Calculated properties

r²SCAN+rVV10//rev-vdW-DF2 gives cyclo[C(CH2)CHCHCHCHCH]* + O* → cyclo[C(CH)CHCHCHCHCH]* + OH* on Mo(110) (remark: the same calculation in rev-vdW-DF2 missed its lab check) an ETS − EIS, with the reactants adsorbed separately as the initial state of 1.57 eV.
RPBE//rev-vdW-DF2 predicts that the reaction RuCp2* + O* → Ru(Cp)* + cyclo[CH(O)CHCHCHCH]* on Ru(10-15) (remark: only an estimate, as no saddle converged) has an ETS − EIS, with the reactants adsorbed separately as the initial state of 1.93 eV.
r²SCAN+rVV10//rev-vdW-DF2 gives the reaction of adsorbed acac with adsorbed O to give adsorbed CH3C(O)CC(CH3)O and OH on Ir(111) (acac: acetylacetonate) (remark: the same calculation in rev-vdW-DF2 missed its lab check) an ETS − EIS, with the reactants adsorbed separately as the initial state of 0.88 eV.
optB88-vdW//rev-vdW-DF2 gives *AlH(CH3)2Br + *TaBr4 → *Al(CH3)2Br + *TaHBr4 on Al-terminated Al3Ta(110) (remark: the same calculation in rev-vdW-DF2 missed its lab check; close to its periodic image, so may depend on the cell's size; the barrier may be too low, as DFT didn't follow the whole path; a much lower path may exist) an ETS − EIS, with the reactants adsorbed separately as the initial state of 2.26 eV.
rev-vdW-DF2 gives the reaction H2O* + O* → 2 OH* on N-terminated ε-TaN(10-11) (remark: this method missed its lab check) an ETS − EIS, with the reactants adsorbed separately as the initial state of 0.40 eV.
rev-vdW-DF2 predicts that the reaction Rh(Me-amd)* + O* → Rh* + CH3NC(CH3)(O)NCH3* on Rh(111) (Me-amd: N,N'-dimethylacetamidinate) (remark: this method missed its lab check; the saddle is only one stage's, and another may be higher; the barrier may be too low, as DFT didn't follow the whole path; DFT didn't follow the whole path; the top lies below the separated reactants or products) has an ETS − EIS, with the reactants adsorbed separately as the initial state of 0.76 eV.
rev-vdW-DF2 predicts that the reaction H2* + Br* → HBr* + H* on Si-terminated C49-TiSi2(021) (axes a < c < b) (remark: this method missed its lab check) has an ETS − EIS, with the reactants adsorbed separately as the initial state of 1.41 eV.
r²SCAN+rVV10//rev-vdW-DF2 predicts that the reaction Ta(N(CH3)2)5* + H* → Ta(N(CH3)2)4* + HN(CH3)2* on Si-terminated TaSi2(10-12) (remark: the same calculation in rev-vdW-DF2 missed its lab check; the saddle is only one stage's, and another may be higher; DFT didn't follow the whole path) has an ETS − EIS, with the reactants adsorbed separately as the initial state of 0.50 eV.